Computed values

Compound, Symmetry, System, Functional, Remark, Result
amorphous ternary oxide containing indium and gallium in a mole ratio of 2 to 1, -, "In atom (bonded to 6 O; 2.99 Å from the defect) at interstitial H (charge -1; as a hydroxyl; nearest metals Ga at 2.5 Å, In at 2.7 Å, In at 2.8 Å, In at 3.0 Å and In at 3.1 Å)", LAK on r2SCAN geometries, "such values missed their lab check, which had only other elements; a learned potential made the glass; it may ionize in a larger cell; metals trap two of the electrons, and in HSE06 such forms are almost never as stable as charge +1; includes a lasting rearrangement of the glass", C_Q(¹¹⁵In) 314 MHz
Zn monomer on W(211), -, -, RPBE, the same calculation in r2SCAN+rVV10 missed its lab check on metal adatoms, ΔE_ads from the free atom (negative = exothermic) -1.512 eV
amorphous HfO2 with 6.7 OH per nm², -, "Si atom (bonded to 3 H and Cl, and to O of the surface) of intact adsorbed SiH3Cl, coverage 0.84 per nm²", PBEsol ΔSCF on r2SCAN+rVV10 geometries, "not checked against measurements; one small patch, and a learned potential made the glass; at best metastable, as a reacted form is lower", Si 2p3/2 core-level shift with respect to gaseous SiH3Cl (its Si bound to 3 H and Cl) -2.44 eV
gallium(III) nitride (GaN), -, "substitutional Ca on the Ga site neighboring a Ga vacancy, net magnetization 1 μB (q = -1), 2 μB (q = -2), metastable geometry for q = -2", DD-r2SCAN + one-dimensional multiphonon theory with HSE06 coupling, "one charge is never the lowest (negative U); the pair isn't bound at some charges; such values missed their lab check badly, and real capture can be far faster", "direct multiphonon electron capture cross-section at 300 K, charge state -1 7.3e-17 cm²"
the reaction H2O* → OH* + H* on Rh(111) precovered with 1.9 (MeCp) per nm², -, 1.57 nm² cell, RPBE//rev-vdW-DF2, it binds differently on the clean surface; the clean surface's cell may differ in width, ΔE_TS relative to the clean surface (gas-phase reference for both) -0.01 eV
Sn on W's site in amorphous W64B20N16, -, mean over sites, PBEsol on r2SCAN geometries, not checked against measurements; a learned potential made the glass; only 2 sites gave a value; sites were chosen for an easy hop of the host's atom, "binding energy to a neighboring W vacancy (positive = attractive) 0.92 eV; vacancy exchange barrier with a neighboring W vacancy 0.09 eV; Q − Q_self for the vacancy hop, with W as the self-diffusing atom (barrier difference less binding) -1.55 eV"
amorphous ternary oxide containing indium and gallium in a mole ratio of 1 to 5, -, "Ga atom (bonded to 5 O; 3.66 Å from the defect) at an O vacancy (charge 0; the missing O was bonded to 3 Ga; nearest metals Ga at 1.5 Å, Ga at 1.5 Å, Ga at 3.4 Å, Ga at 3.7 Å and Ga at 3.7 Å)", r2SCAN, not checked against measurements; a learned potential made the glass; includes a lasting rearrangement of the glass; with the core hole its sign may differ, "Ga 1s binding energy shift in the initial-state approximation, relative to the Ga mean in the pristine film 0.32 eV; Ga 1s BE shift (initial state only, same atom, defective minus pristine) 0.08 eV"
α-quartz silicon dioxide, -, "substitutional P on the Si site neighboring substitutional S on the O site, most stable geometry for each charge state", r2SCAN, the pair may not be bound; one charge would lose its carrier to a band; not checked against measurements, "double donor level (+2/+1) above E_v -0.60 eV; pressure dependence of the (+2/+1) level above E_V, d(E_T − E_V)/dP 57 meV/GPa; pressure derivative of the (+2/+1) level depth below the conduction-band minimum 36 meV/GPa"
"aqueous conversion of [MoO3(C6H5O)(OH)]²⁻ (distorted trigonal bipyramidal, singlet, ligand bound by 1 phenolic O) to [MoO3(C6H5O)(OH)]²⁻ (trigonal bipyramidal, singlet, ligand bound by 1 phenolic O)", -, "ligand, in any protonation state: phenolate", ωB97M-V/SMD//B3LYP-D4 with no outer waters, not checked against measurements, standard Gibbs free energy change at 25 °C 13.4 kJ/mol
wurtzite AlN, P63mc, "Hf on Al's site next to interstitial N, charge +1, spin 1/2, about C1 symmetry, nucleus: Al with 4 N at 1.80 to 1.86 Å, 1.8 Å from the atom with the most spin", HSE06, the isotropic part lacks core polarization, principal ²⁷Al hyperfine coupling of smallest magnitude -2.91 MHz; ²⁷Al principal hyperfine constant A_ii (middle in magnitude) -8.67 MHz; largest-magnitude principal value of the ²⁷Al hyperfine tensor -9.29 MHz
amorphous CaMgSi2O6, -, "reaction Si-O + HF → Si-F + H-O of one molecule with one Si-O bond, at one 1.62 Å bond picked for a low transition state, with the attacked Si bonded to 4 O, and the leaving O to 1 Si and 2 Mg at angles of 110° and 120° to the bond", r2SCAN+rVV10, a learned potential made the glass; other bonds change too, ΔE_ZPE (free gas + empty glass → pre-reactive complex) 0.08 eV
SiF2 on Pt(111), -, -, detailed balance with unit sticking on rev-vdW-DF2, this method missed its lab check on binding energies, log10 of the desorption rate constant in s⁻¹ at 200 °C -17.3; log10 of the desorption rate constant in s⁻¹ at 300 °C -11.3; log10 of the desorption rate constant in s⁻¹ at 400 °C -7.2
Si(100)-2×1 fully terminated by H–Si–Si–H dimers, -, "reaction Si-H* + Al(acac)3 → Si-Al(acac)2* + Hacac (ligand exchange on a hydrogen-ended surface), periodic cell with a 1.18 nm² cross section", r2SCAN+rVV10, crowded by its periodic images, zero-point energy correction to the activation barrier from the adsorbed state 0.00 eV; vibrational zero-point contribution to the saddle-point energy relative to the reactants at infinite separation 0.00 eV
trimethylgallium (TMGa) on clean Ru(10-10), -, molecularly adsorbed at 1.09 per nm², rev-vdW-DF2, "at best metastable, as a reacted form is lower in r2SCAN+rVV10", "min. d(C–Ru), adsorbate C to surface Ru 2.59 Å"
rock salt Zn0.67Mg0.33O with Se on 8.33% of the anion sites, -, "fully relaxed Zn32Mg16O44Se4 supercell, one special quasi-random structure", r2SCAN, the same calculation in r2SCAN+rVV10 missed its lab check, E − E_wz 181.4 meV per formula unit
β-Si3N4(0001) with mixed NH2 (6.0 per nm²) and NH (6.0 per nm²) termination, -, "reaction N-WCl4* + NH3 → N-WCl3(NH2)* + HCl (co-reactant's ligand exchange; following N-H* + WCl5 → N-WCl4* + HCl; the grafted W is bonded to one N of the surface; one surface proton has also moved), 1.50 nm² slab cell", RPBE//r2SCAN+rVV10, r2SCAN+rVV10 missed its lab check on barriers, "activation barrier, largest rise from a minimum to a saddle 1.02 eV"
Ge vacancy near the SiO2/strained Si0.75Ge0.25(110) interface (in-plane lattice parameter of Si), -, "2.6 Å from the interface 2 plane, in Si0.75Ge0.25, coordinated to 4 Si", HSE06, one site in one model; one charge is only metastable; this method missed its lab check, "optical (vertical) defect level for charge -1 → -2, referenced to the valence band edge of Si0.75Ge0.25 1.10 eV; lattice relaxation energy following the vertical -1 → -2 transition 0.18 eV; optical (vertical) defect level for charge -2 → -1, referenced to the valence band edge of Si0.75Ge0.25 0.74 eV; lattice relaxation energy following the vertical -2 → -1 transition 0.18 eV; mass-weighted displacement ΔQ between charge states -1 and -2 2.6 amu^½ Å"
reaction Ir(CH2CHCHCH2)(Cp)* → Ir(Cp)* + CH2CHCHCH2* on Ir(111) precovered with 5.6 NH per nm², -, simulation cell of 1.61 nm² in the surface plane, rev-vdW-DF2, "the layer has a lower arrangement that the search missed; counts from the reactant's rearranged layer; the top may be too high, as its layer is in a higher form than the reactant's; the search may have missed a lower arrangement of the layer; DFT didn't follow the whole path", "Ir-C bond length in the transition state (breaking bond) 2.58 Å; ν_imag of the transition state (magnitude, slab frozen) 149 cm^-1; net charge on the adsorbate at the saddle point (Bader partitioning) 0.08 e; zero-point energy correction to the forward activation energy -0.08 eV"
amorphous ternary oxide containing gallium and zinc in a mole ratio of 1 to 2, -, "O atom (bonded to 4 Zn; 3.34 Å from the defect) at an O vacancy holding one H (charge +1; as H on metal; the missing O was bonded to 4 Zn; nearest metals Zn at 1.7 Å, Zn at 2.0 Å, Zn at 2.2 Å, Zn at 2.7 Å and Zn at 3.2 Å)", r2SCAN, "not checked against measurements; a learned potential made the glass; without the cell's charged background, about 0.2 eV higher per unit of positive charge; with the core hole its sign may differ", "O 1s binding energy shift in the initial-state approximation, relative to the O mean in the pristine film -0.06 eV; O 1s BE shift (initial state only, same atom, defective minus pristine) 0.06 eV"
monoclinic (P21/c) ZrO2 with La on 3.12% and Sc on 3.12% of cation sites and compensating vacancies on 1.56% of O sites, -, "fully relaxed Zr30LaScO63 supercell, one special quasi-random structure", PBEsol, not checked against measurements, shortest lattice parameter of the pseudocubic cell 5.140 Å; b_pc (a_pc ≤ b_pc ≤ c_pc) 5.221 Å; long-axis lattice parameter of the pseudocubic cell 5.305 Å
adsorbed AlF3 on Al/Ru-terminated RuAl(110), -, -, rev-vdW-DF2, -, minimum bond length from adsorbed-species aluminum to surface ruthenium 2.55 Å; shortest Al-Al bond length at the adsorbate/surface interface 2.80 Å; minimum bond length from adsorbed-species fluorine to surface aluminum 1.94 Å; minimum bond length from adsorbed-species fluorine to surface ruthenium 2.32 Å; longest Al-F bond length in the adsorbate 1.81 Å
the gas-phase protolysis SiF3I + HI → SiF2I2 + HF, -, -, ωB97M-V//ωB97X-D3(BJ), -, ΔH of reaction at 298 K 77.7 kJ/mol; Gibbs free energy change for the reaction at 100 °C and 1 bar 77.5 kJ/mol; Gibbs free energy change for the reaction at 200 °C and 1 bar 77.6 kJ/mol; Gibbs free energy change for the reaction at 300 °C and 1 bar 77.6 kJ/mol; Gibbs free energy change for the reaction at 400 °C and 1 bar 77.7 kJ/mol
amorphous 1:3:6 indium-gallium-zinc oxide, -, "Zn atom (bonded to 4 O; to 5 O without the defect; 3.28 Å from the defect) at interstitial H (charge +1; as a hydroxyl; nearest metals Ga at 2.4 Å, Zn at 2.6 Å, Zn at 2.6 Å, Ga at 2.8 Å and Zn at 3.1 Å)", r2SCAN, such values missed their lab check; a learned potential made the glass, ⁶⁷Zn quadrupole coupling constant (C_Q) 36.3 MHz; η_Q 0.45
fivefold-coordinated site on GaF3(01-12), -, "ligand transfer F* + B(CH3)3 → CH3* + BF(CH3)2, which hands CH3 to a top Ga atom (originally bonded to 5 F), lateral cell area of 2.01 nm²", transition-state theory on rev-vdW-DF2//r2SCAN+rVV10, r2SCAN+rVV10 missed its lab check on barriers; a lower path may exist; the products lie above the transition state, "base-10 logarithm of the forward rate constant in s⁻¹ at 150 °C, with the adsorbed state as the initial state 10.1; base-10 logarithm of the forward rate constant in s⁻¹ at 250 °C, with the adsorbed state as the initial state 10.6; base-10 logarithm of the forward rate constant in s⁻¹ at 350 °C, with the adsorbed state as the initial state 10.9"